{"formula": "naquite (iron monosilicide)", "case": "H_{i}^× defect, 32-atom cell", "xc": "PBE", "calculated E_LUMO − E_HOMO [eV]": 0.000}
{"formula": "RuLiN", "sg": "P63mc", "case": "V_{N}^× defect, under +1.6% of biaxial strain in the (0001) plane (on the ordered crystal's own axes), 24-atom cell", "xc": "LDA", "calculated E_LUMO − E_HOMO [eV]": 0.000}
{"formula": "PbCaTe2", "sg": "P4/mmm", "case": "Pb_{Ca}^× defect, 32-atom cell", "xc": "HSE06", "calculated E_LUMO − E_HOMO [eV]": 1.587}
{"formula": "In2SeS", "case": "Sb substituting for Se in a sheet, 11.1% Sb", "xc": "HSE06", "remark": "doubtful: the step to a band edge, which was taken from another method's bands, may not hold here", "calculated E_LUMO − E_HOMO [eV]": 0.192}
{"formula": "Ge3Si", "sg": "P3m1", "case": "Ge_{i}^× defect, 32-atom cell", "xc": "LDA", "remark": "doubtful: the cell, or its vacuum, may be too small for this result", "calculated E_LUMO − E_HOMO [eV]": 0.000}
{"formula": "SnAsSe3", "case": "Ga_{Sn} defect in a sheet, 1 in 6", "xc": "PBE", "calculated E_LUMO − E_HOMO [eV]": 0.000}
{"formula": "cobalt triantimonide skutterudite", "case": "Co_{Sb}^× defect, 32-atom cell", "xc": "r2SCAN", "calculated E_LUMO − E_HOMO [eV]": 0.000}
{"formula": "Co4GeSi3", "sg": "R3", "case": "neutral Co vacancy (next to 6 Co, 2 Ge and 5 Si), 32-atom cell", "xc": "PBEsol", "calculated E_LUMO − E_HOMO [eV]": 0.000}
{"formula": "CoC2N2S2", "sg": "C2/m", "case": "C_{S}^× defect, 28-atom cell", "xc": "r²SCAN+rVV10", "calculated E_LUMO − E_HOMO [eV]": 0.185}
{"formula": "Ge4Si", "sg": "P-1", "xc": "WC", "calculated E_LUMO − E_HOMO [eV]": 0.168}
{"formula": "HgCdSe2", "sg": "Pmn21", "xc": "PBE", "calculated E_LUMO − E_HOMO [eV]": 0.000}
{"formula": "AlGa2InAs4", "sg": "P3m1", "case": "Sn_{Ga} defect (site 1 of 2), 25% Sn", "xc": "revPBE+D3(BJ)", "calculated E_LUMO − E_HOMO [eV]": 0.000}
{"formula": "AlIn2P3", "sg": "P3m1", "case": "Ge_{P} defect (next to 1 Al and 3 In), 1 in 12", "xc": "HSE06", "calculated E_LUMO − E_HOMO [eV]": 0.000}
{"formula": "Hf3SSe5", "sg": "P3m1", "case": "V_{Hf}^× defect (site 3 of 3), 63-atom cell", "xc": "LDA", "calculated E_LUMO − E_HOMO [eV]": 0.000}
{"formula": "GeC (germanium carbide)", "sg": "P3m1", "case": "V_{C}^× defect (site 3 of 5), 30-atom cell", "xc": "GFN1-xTB (tight binding)", "calculated E_LUMO − E_HOMO [eV]": 0.000}
{"formula": "BC8", "case": "two-dimensional (2D) nanosheet, middle pair", "xc": "HSE06", "remark": "doubtful: the moment doesn't fit the electron count, so bands are partly filled on this k-mesh", "calculated E_LUMO − E_HOMO [eV]": 0.000, "net μ_spin per cell [μB]": 1, "highest spin magnetic moment among all atomic sites [μB]": 0.084}
{"formula": "B20 cobalt monogermanide", "case": "V_{Co}^× defect, 32-atom cell", "xc": "mBJ", "calculated E_LUMO − E_HOMO [eV]": 0.000}
{"formula": "TiSi2O6", "sg": "C222", "case": "V_{Ti}^× defect, 36-atom cell", "xc": "HSEsol", "calculated E_LUMO − E_HOMO [eV]": 2.445, "net μ_spin per cell [μB]": 4, "highest spin magnetic moment among all atomic sites [μB]": 0.746}
{"formula": "Si2SnGe", "sg": "P-4m2", "case": "Ge_{Si}^× defect, 32-atom cell", "xc": "optB86b-vdW", "calculated E_LUMO − E_HOMO [eV]": 0.000}
{"formula": "SnTiSe4", "sg": "P3m1", "xc": "rVV10", "calculated E_LUMO − E_HOMO [eV]": 0.000}
{"formula": "B1 lead sulfide", "case": "S_{Pb}^× defect, 32-atom cell", "xc": "HSE06", "calculated E_LUMO − E_HOMO [eV]": 0.082, "highest spin magnetic moment among all atomic sites [μB]": 0.475}
{"formula": "AlIn5As6", "sg": "P1", "case": "Pb_{In} defect (site 2 of 5), 1 in 10", "xc": "r2SCAN", "calculated E_LUMO − E_HOMO [eV]": 0.000}
{"formula": "Mo2FeAgO8", "sg": "P2", "case": "V_{O}^× defect (site 1 of 4), 24-atom cell", "xc": "HSE06", "remark": "not the ground state", "calculated E_LUMO − E_HOMO [eV]": 1.110, "net μ_spin per cell [μB]": 8, "highest spin magnetic moment among all atomic sites [μB]": 3.558}
{"formula": "Ge9Si", "sg": "Cm", "case": "V_{Ge}^× defect (site 6 of 9), 30-atom cell", "xc": "r2SCAN", "calculated E_LUMO − E_HOMO [eV]": 0.000}
{"formula": "chalcopyrite copper indium diselenide", "sg": "I-42d", "case": "Cu_{In}^× defect, 32-atom cell", "xc": "PBEsol", "calculated E_LUMO − E_HOMO [eV]": 0.000}
{"formula": "In3GaSbAs3", "sg": "Pmm2", "case": "under +1% of biaxial strain in the (001) plane ({001} on the underlying tetragonal axes)", "xc": "optB88-vdW", "calculated E_LUMO − E_HOMO [eV]": 0.000}
{"formula": "In4P2AsSb", "sg": "P-42m", "case": "Te_{Sb} defect, 1 in 4", "xc": "revTPSS", "calculated E_LUMO − E_HOMO [eV]": 0.000}
{"formula": "ZnHgSeTe", "sg": "R3m", "case": "Te_{Zn}^× defect, 28-atom cell", "xc": "PBEsol", "calculated E_LUMO − E_HOMO [eV]": 0.080}
{"formula": "Sn3SiGe4", "sg": "Cm", "case": "Sn_{Si}^× defect, under -0.5% of biaxial strain in the (11-20) plane (on the ordered crystal's own axes), 32-atom cell", "xc": "r2SCAN", "calculated E_LUMO − E_HOMO [eV]": 0.071}
{"formula": "Ga4Te2SeS", "sg": "P3m1", "case": "Si_{Ga} defect (site 4 of 4), 1 in 16", "xc": "PBE+D3(BJ)", "calculated E_LUMO − E_HOMO [eV]": 0.000}
{"formula": "Mo4S3Se5", "sg": "P3m1", "case": "P_{Se} defect (site 5 of 5), 20% P", "xc": "r²SCAN+D3(BJ)", "calculated E_LUMO − E_HOMO [eV]": 0.000}
{"formula": "Ge7Si", "sg": "Amm2", "case": "Ge_{Si}^× defect, 32-atom cell", "xc": "PBEsol", "calculated E_LUMO − E_HOMO [eV]": 0.147}